Task: estimate the HSE06-D3(BJ)//r²SCAN+rVV10 result for the reaction O-Ta(NMe2)4* + OH → O-Ta(NMe2)3(NMeCH2)* + H2O (hydrogen abstraction by a radical; following O-H* + Ta(NMe2)5 → O-Ta(NMe2)4* + HNMe2; the grafted Ta is bonded to one O of the surface) on (101)-oriented alpha-cristobalite SiO2 with a silanol number of 4.9 OH/nm2 (all single silanols) (1.63 nm² cell) (remark: not checked against measurements).
Answer: ΔE_rxn (separated reactants → separated products) -1.39 eV, E(adsorbed products before desorption) − E(separated reactants) -1.61 eV and gaseous product desorption energy 0.23 eV

Q: What does HSE06-D3(BJ)//r²SCAN+rVV10 give for the etch step Cl(g) → Cl (on its neighbour Si), with the surface's Si-Si parted (the first reaction of Cl• near the Si-Si dimer bond of (*O)(*Si)(*SiCl)SiCl; O inserted in one of its back bonds) on Si(100)-(2×1), with one Cl on each dimer atom (1.18 nm² cell) (remark: not checked against measurements; without the halogen atom's spin-orbit coupling)?
A: The energy of reaction, separated reactants to product is -1.43 eV.

Q: What does r²SCAN+rVV10//rev-vdW-DF2 give for the elementary step SiHF3* → SiHF2* + F* at the Si/Ti-terminated (0001) surface of Ti5Si3 (remark: not checked against measurements; run without spin, with rev-vdW-DF2's change with spin added; the program warned about an electronic state)?
A: The surface reaction energy ΔE, each adsorbate in its own cell is -1.11 eV.

Task: estimate the RPBE//rev-vdW-DF2 result for the reaction Al(Me-amd)Cl* → Al(Me-amd)* + Cl* on Al-terminated NiAl(100) (Me-amd: N,N'-dimethylacetamidinate) (remark: this method puts whole depositions too far uphill).
Answer: surface reaction energy ΔE, each adsorbate in its own cell 0.24 eV

Q: What does HSE06-D3(BJ)//r²SCAN+rVV10 give for the ligand transfer F* + AlCl(CH3)2 → Cl* + AlF(CH3)2, which hands Cl to a top Hf atom (originally bonded to 5 F and 3 O) on fluorinated (-111) facet of m-HfO2 carrying 18.3 F per square nanometre (1.31 nm² cell) (remark: not checked against measurements; the ligand ends on another atom; the starting site has a lower form; the surface is metastable, as it has a lower form)?
A: The reaction energy from the most strongly bound state found to the separated products is 1.82 eV.

Q: What does rev-vdW-DF2//r²SCAN+rVV10 give for the ligand transfer F* + BCl3 → Cl* + BFCl2, which hands Cl to a top Sc atom (originally bonded to 5 F; already with 1 Cl in place of as many F) on fivefold site of ScF3(100) (1.62 nm² cell) (remark: not checked against measurements; other bonds change too)?
A: The energy of reaction from the isolated reactants to the adsorbed products, without desorption is -0.29 eV.

Task: estimate the rev-vdW-DF2 result for F transfer to the surface (SiF4* → SiF3* + F*) on the Si-terminated TaSi2(10-12) slab with a preadsorbed Cl layer of 3.9 atoms nm⁻² (1.53 nm² cell) (remark: not checked against measurements).
Answer: surface reaction energy ΔE, each adsorbate in its own cell -0.40 eV

Q: What does optB88-vdW//rev-vdW-DF2 give for the elementary step C6H6* + O* → cyclo-CCHCHCHCHCH* + OH* over Ir(100) (remark: not checked against measurements)?
A: The surface reaction energy ΔE, each adsorbate in its own cell is 0.68 eV.

Q: What does RPBE//rev-vdW-DF2 give for HCOOH(ads) → CHOH(ads) + O(ads) on Rh(211) at a Cl precoverage of 5.6 nm⁻² (1.07 nm² cell) (remark: not checked against measurements)?
A: The surface reaction energy ΔE, each adsorbate in its own cell is 1.32 eV.

Task: estimate the r²SCAN+rVV10 result for the ligand transfer O* + TiF4 → O-TiF3* + F*, which hands F to a top Zr atom (originally bonded to 6 O) on bare monoclinic ZrO2(-111) (1.33 nm² cell) (remark: not checked against measurements; the ligand ends on another atom).
Answer: ΔE (separated reactants → product, best site) -3.14 eV

Q: What does RPBE//r²SCAN+rVV10 give for the etch step (*N)SiF3 + HF(g) + NH3(g) → *NH + NH3(g) + SiF4(g) (HF breaking the last Si-N back bond, with NH3 as the proton's relay; once the site has reacted with 2 HF) on a-Si3N4 with 4.3 NH2/nm² and 4.3 NH/nm² (at the Si that starts bonded to F at 1.58, F at 1.58, F at 1.58 and N at 1.67 Å, whose 1.67 Å bond breaks, 1.16 nm² cell) (remark: not checked against measurements; its edge-sharing tetrahedra may be unusually reactive; one patch of a glass that a learned potential made; one site of one small amorphous model; the surface is metastable, as it has a lower form)?
A: The ΔE (separated reactants → separated products) is -0.52 eV, the ΔE_rxn from isolated reactants to adsorbed products (before desorption) is -0.29 eV and the combined desorption energy of the two volatile products is -0.23 eV.

Q: What does rev-vdW-DF2 give for WCl* dissociation into W* and Cl* on O-precovered, Si-terminated tetragonal WSi2(112) (14.5 O/nm²) (1.24 nm² cell) (remark: this method puts whole depositions too far uphill; the surface itself rearranges; the layer rearranges into a higher form than its reference, and a lower one may exist; an adsorbed state may be short-lived; the layer has a lower arrangement that the search missed; may include a further rebuilding of the surface)?
A: The surface reaction energy ΔE, each adsorbate in its own cell is -0.80 eV.

Q: What does RPBE//rev-vdW-DF2 give for CH2CH2NCH2(ads) → CH2CHNCH2(ads) + H(ads) on Al-terminated Ni2Al3(10-11) (remark: not checked against measurements)?
A: The surface reaction energy ΔE, each adsorbate in its own cell is -0.40 eV.

Q: What does rev-vdW-DF2//r²SCAN+rVV10 give for the reaction SiHCl2* → SiCl2* + H* (decomposition of an adsorbed fragment; the group's H moves to a surface Ge atom that is two bonds from its site) at the two atoms of one dimer (Ge-SiHCl2 and Ge-H) on otherwise clean Si(001)-2×1, with its top layer of Ge (2.36 nm² cell) (remark: not checked against measurements; a bare dimer is flat rather than buckled in some state; the reference surface relaxed to a lower form)?
A: The reaction energy is 0.94 eV and the reaction energy for forming the product at the most favourable site found is -0.13 eV.

Task: estimate the r²SCAN+rVV10 result for the etch step (*N)(*O)2Si(NH2) + HF(g) → (*N)(*O)2SiF + NH3(g) (HF replacing NH2, with a neighbouring group of the surface as the proton's relay) on amorphous Si2N2O with 1.7 NH2, 3.4 OH and 3.4 NH per nm² (at the Si that starts bonded to O at 1.63, O at 1.64, N at 1.71 and N at 1.72 Å, whose 1.71 Å bond breaks, 1.18 nm² cell) (remark: not checked against measurements; its edge-sharing tetrahedra may be unusually reactive; one patch of a glass that a learned potential made; one site of one small amorphous model; the surface is metastable, as it has a lower form).
Answer: ΔE (separated reactants → separated products) -0.91 eV, ΔE_rxn from isolated reactants to adsorbed products (before desorption) -1.29 eV and desorption energy of the gas-phase product 0.38 eV

Task: estimate the optB88-vdW//rev-vdW-DF2 result for the reaction H2* → 2 H* on Al-terminated RuAl(100) precovered with 22.3 O per nm² (1.07 nm² cell) (remark: not checked against measurements; the surface itself rearranges; may include a further rebuilding of the surface).
Answer: surface reaction energy ΔE, each adsorbate in its own cell 0.16 eV

Q: What does optB88-vdW//rev-vdW-DF2 give for the reaction N2* → 2 N* on Al/Cu-terminated θ-CuAl2(101) (remark: not checked against measurements; the surface itself rearranges)?
A: The surface reaction energy ΔE, each adsorbate in its own cell is -2.72 eV.

Q: What does optB88-vdW//rev-vdW-DF2 give for adsorbed CH2CNCH2 → adsorbed CH2NCCH + adsorbed H on η2-CuAl(001) with Al/Cu termination, lattice axes labelled so that b < c < a (remark: not checked against measurements)?
A: The surface reaction energy ΔE, each adsorbate in its own cell is 0.31 eV.

Task: estimate the RPBE//rev-vdW-DF2 result for the reaction [CH3][N]1[SiH2]2[N]([CH3])[C]12[CH3]* → cyclo[C(CH3)N(CH3)SiH2N(CH3)]* on Ni/Si-terminated NiSi(010) (axes b < a < c) (remark: not checked against measurements; a bond is so stretched that an adsorbate may be little more than its pieces).
Answer: surface reaction energy ΔE, each adsorbate in its own cell -0.25 eV

Q: What does RPBE//r²SCAN+rVV10 give for the ligand transfer F* + AlCl(CH3)2 → CH3* + AlFCl(CH3), which hands CH3 to the added Zr atom (originally bonded to 6 F) on β-ZrF4(100) plus one ZrF4 formula unit (1.54 nm² cell) (remark: not checked against measurements; a surface atom is also pulled from its site)?
A: The energy of reaction from the isolated reactants to the adsorbed products, without desorption is -0.43 eV.

Task: estimate the PBE0-D3(BJ) on r²SCAN+rVV10 geometries result for the reaction La-O + HCl → La-Cl + H-O of one molecule with one La-O bond in amorphous La2Si2O7 (at one 2.43 Å bond picked for a low transition state, with the attacked La bonded to 9 O, and the leaving O to 1 Si and 2 La at angles of 103° and 110° to the bond) (remark: the same calculation in r2SCAN+rVV10 missed its lab check on reaction energies; a learned potential made the glass; other bonds change too; the search is unsure in glasses with a metal; the molecule falls apart with no barrier; the attacked bond doesn't fully break).
Answer: energy of the product minus that of the free molecule plus the empty glass -1.40 eV

Task: estimate the r²SCAN+rVV10//rev-vdW-DF2 result for the reaction MoNBr2* + H* → MoNBr* + HBr* on Mo/N-terminated β-Mo2N(001) (remark: this method puts whole depositions too far uphill).
Answer: surface reaction energy ΔE, each adsorbate in its own cell 1.85 eV

Q: What does r²SCAN+rVV10//rev-vdW-DF2 give for the reaction Ti(CH3CH(CH2)CH3)CpCl2* → TiCpCl2* + CH3CH(CH2)CH3* on Al-terminated γ-TiAl(110) (remark: this method puts whole depositions too far uphill; the energy of spin polarization is rev-vdW-DF2's; the slab's lower magnetic state isn't used)?
A: The surface reaction energy ΔE, each adsorbate in its own cell is -0.61 eV.

Q: What does optB88-vdW//rev-vdW-DF2 give for the elementary step Hf(NH)F3* → Hf(NH)F2* + F* at the Hf/N-terminated (100) surface of HfN (remark: this method puts whole depositions too far uphill)?
A: The surface reaction energy ΔE, each adsorbate in its own cell is 0.67 eV.

Q: What does rev-vdW-DF2//r²SCAN+rVV10 give for the reaction Ru(dmbd)(CO)3 → Ru(dmbd)(CO)2* + CO* (dissociative adsorption; dmbd = 2,3-dimethylbutadiene) on bare Ta(110) (1.23 nm² cell) (remark: not checked against measurements)?
A: The ΔE_rxn from the separated reactants to the product, at the most favourable site found is -7.49 eV.

Task: estimate the rev-vdW-DF2 on r²SCAN+rVV10 geometries result for the reaction Ta-N + HCl → Ta-Cl + H-N of one molecule with one Ta-N bond in Ta3N5 in non-crystalline form (lowest found in a search over such bonds) (remark: the same calculation in r2SCAN+rVV10 missed its lab check on reaction energies; a learned potential made the glass; the search is unsure in glasses with a metal; the attacked bond doesn't fully break).
Answer: energy of the product minus that of the free molecule plus the empty glass -1.08 eV

Q: What does rev-vdW-DF2 give for the dissociation SiH3Cl* → SiH3* + Cl* on the mixed Ru/Si-terminated RuSi(110) surface (CsCl structure) precovered with 2.1 tmm per nm² (0.97 nm² cell, tmm: trimethylenemethane) (remark: not checked against measurements; it may split as it lands)?
A: The surface reaction energy ΔE, each adsorbate in its own cell is 0.02 eV.

Q: What does r²SCAN+rVV10//rev-vdW-DF2 give for the reaction SiH3Cl* → SiH2Cl* + H* on Co/Si-terminated CoSi(100) precovered with 3.4 CO per nm² (1.17 nm² cell) (remark: not checked against measurements; it may split as it lands; the slab's lower magnetic state isn't used)?
A: The surface reaction energy ΔE, each adsorbate in its own cell is -0.23 eV.

Task: estimate the rev-vdW-DF2 result for the reaction AlH2(acac)* → AlH(acac)* + H* on Pt(111) (acac: acetylacetonate) (remark: this method puts whole depositions too far uphill; a pose with a barely broken bond is lower).
Answer: surface reaction energy ΔE, each adsorbate in its own cell -2.78 eV

Q: What does rev-vdW-DF2//r²SCAN+rVV10 give for the reaction TiCl3* → TiCl2* + Cl* (further dissociation; following TiCl4 → TiCl3* + Cl*; the grafted Ti is bonded to four W of the surface) on bare W(110) surface (1.13 nm² cell) (remark: not checked against measurements; the starting surface has a lower form)?
A: The reaction energy is -0.06 eV and the reaction energy for forming the product at the most favourable site found is -0.52 eV.

Q: What does optB88-vdW//rev-vdW-DF2 give for the reaction Al(CH3CH(CH2)CH3)2* + Ti(N(CH3)2)2Cl2* → Al(CH3CH(CH2)CH3)2Cl* + Ti(N(CH3)2)2Cl* on Al-terminated Al3Ti(110) (remark: this method puts whole depositions too far uphill)?
A: The surface reaction energy ΔE, each adsorbate in its own cell is 0.08 eV.

Q: What does rev-vdW-DF2 give for adsorbed cyclo[C(CH3)(SiI3)CHCHCHCH] → adsorbed methylcyclopentadienyl + adsorbed SiI3 on ZrSi2(021), Si-terminated, axes c < a < b (remark: not checked against measurements)?
A: The surface reaction energy ΔE, each adsorbate in its own cell is -1.31 eV.